Computed values

- CsSnSb (R3m): mBEEF average electron effective mass 0.13 mₑ
- Bi2 Ca1 O6 Zr1 (R-3): vdW-DF-cx+U+SOC average electron effective mass 0.67 mₑ
- Hf3 N8 Si3 (R-3m): HISS+SOC average electron effective mass 0.49 mₑ
- C8 Ca3 Mg1 (Immm): r²SCAN average electron effective mass 0.48 mₑ
- La2Ti2O7 (C2/m): LDA+U (remark: doubtful) average electron effective mass 2.76 mₑ
- In1 Ni2 Sb1 Ti2 (I-42d): r2SCAN+rVV10 (remark: doubtful) average electron effective mass 0.75 mₑ
- B2 N1 P1 (P-4m2): r2SCAN+D3(BJ) average electron effective mass 0.32 mₑ
- Br6 Ca1 In2 Pb1 (R3): HLE17 average electron effective mass 2.16 mₑ
- Al2 As7 Ga2 In3 (R3m): r²SCAN average electron effective mass 0.05 mₑ
- C5 Ge1 Si4 (Imm2): PBEsol (remark: doubtful) average electron effective mass 0.29 mₑ
- Be4 S5 Se3 Zn4 (P3m1): PBEsol average electron effective mass 0.26 mₑ
- C1 O3 Sr1 (Imm2): PBEsol average electron effective mass 0.60 mₑ
- Cu1 In1 Se3 Zr1 (P21/m): SCAN+rVV10 average electron effective mass 0.75 mₑ
- Ga1 O5 Sr1 Ta1 (C2/c): r2SCAN+D3(BJ) average electron effective mass 0.76 mₑ
- Pb4 Sn1 Te5 (C2/m): r²SCAN (remark: doubtful) average electron effective mass 0.15 mₑ
- Cd3 Hg2 Se1 Te4 (R3m): r²SCAN (remark: doubtful: the gap is so narrow that the bands may be inverted) average electron effective mass 0.03 mₑ